At the RPBE//r2SCAN+rVV10 level, the removal of one surface atom as CuH(g) on H-adsorbed Cu(111) (θ = 9.1 H/nm², initially adsorbate-free surface) (0.66 nm² supercell) (remark: not checked against measurements; an upper bound) shows a lowest-energy removal cost among the sites examined, any ligands taken off the surface of 2.89 eV.